{"formula": "hydrogen-terminated silicon (111) with one Si-H bond per top-layer atom", "case": "etch step (*Si)Si(OH)3 + HF(g) → *SiH + SiF(OH)3(g) (HF breaking the last Si-Si back bond), 1.15 nm² cell", "xc": "HSE06-D3(BJ)//r2SCAN+rVV10", "remark": "not checked against measurements", "energy change on adsorption of the intact reactant (negative if bound) [eV]": -0.52, "ΔE (separated reactants → separated products) [eV]": -1.04, "reaction energy from separated reactants to adsorbed products [eV]": -1.33, "E_des of the gaseous product [eV]": 0.29}